DFT results

| Compound | System | Theory | Remark | Core-level Zn 2p binding-energy shift (relative to the mean line inside the amorphous InGaZn4O7 without the defect) [eV] | Initial-state part of the Zn 2p shift (relative to the mean line inside the amorphous InGaZn4O7 without the defect) [eV] | Final-state (screening) part of the Zn 2p shift (relative to the mean line inside the amorphous InGaZn4O7 without the defect) [eV] |
|---|---|---|---|---|---|---|
| amorphous HfO2 on amorphous InGaZn4O7 | Zn atom (bonded to 2 O at 2.07 to 2.19 Å and 1 Hf at 3.23 Å; 1.7 Å from the defect's centre; 1.9 Å into the amorphous HfO2 from the interface) at an O vacancy (charge 0; 3.1 Å into the amorphous HfO2 from the interface) in a stack | PBEsol ΔSCF on HSE06 geometries | atoms' shifts narrowly missed their lab check; one small model of the interface; includes a wider rearrangement of the stack; includes this model's interface dipole | -0.58 | 0.06 | -0.64 |